Calculated properties

HSE06 run on Sc₃Ga (I4/mmm) (remark: doubtful: the cell is unstable against strain in DFT) finished: C11 = 54.80 GPa, C12 = 122.2 GPa, C13 = 26.60 GPa, C33 = 158.9 GPa, C44 = 48.54 GPa
MACE-MPA-0 (machine-learned potential) run on NaKSeS (P3m1) (remark: doubtful: the cell is unstable against strain in DFT) finished: C11 = 37.97 GPa, C12 = 23.84 GPa, C13 = 0.24 GPa, C33 = 53.25 GPa, C44 = -0.29 GPa
HSE06 run on ScNb2Zn (P4/mmm) (remark: doubtful: the cell is unstable against strain in DFT) finished: C11 = 129.8 GPa, C12 = 157.7 GPa, C13 = 90.91 GPa, C33 = 149.3 GPa, C44 = 68.50 GPa
PBEsol run on Ti₃Cu (I4/mmm) (remark: doubtful: the cell is unstable against strain in DFT) finished: C11 = 120.5 GPa, C12 = 164.1 GPa, C13 = 97.53 GPa, C33 = 181.2 GPa, C44 = 50.69 GPa